First-principles data

At the TASK level, O_i point defect near the interface of a-Al2O3 on a-InGa3Zn2O8 (0.8 Å inward from interface 1 in amorphous InGa3Zn2O8, bonded to 1 O + 1 Zn at q = +1 and to 1 Al + 1 Ga + 1 Zn at q = -2) (remark: one site in one model; the glass itself may hold the carrier; the same calculation in HSE06 missed its lab check) shows a (+1/0) charge transition level above the VBM of amorphous InGa3Zn2O8 of 0.71 eV.
At the HSE06 level, In_Hf defect near the interface between amorphous HfO2 and the amorphous InGa3Zn2O8 beneath it (1.8 Å from interface 1 in a-HfO2, coordinated by 6 O) (remark: one site in one model; involves a charge at which the stack's own anions bond to each other; this method missed its lab check) shows a (+1/-1) charge transition level above the VBM of amorphous InGa3Zn2O8 of 1.78 eV, a thermodynamic transition level (+1/-1), energy below the conduction band minimum of amorphous InGa3Zn2O8 of 1.08 eV, a (+1/-1) charge transition level above the VBM of amorphous HfO2 of 1.23 eV and a thermodynamic transition level (+1/-1), energy below the conduction band minimum of amorphous HfO2 of 4.32 eV.